First-principles data

Crystal; System; Theory; Length of the shortest bond between central Pt and ligand C [Å]; Longest centre–ligand distance r_max(Pt–C) [Å]; R_Pt–N [Å]; Minimum bond angle θ(C–Pt–C) [deg]; Widest C–Pt–C angle [deg]; min ∠C-Pt-N [deg]
gaseous PtMe3(NH2)⁻; doublet, anion of: amidotrimethylplatinum; ωB97X-D3(BJ); 2.061; 2.122; 1.959; 89; 179; 91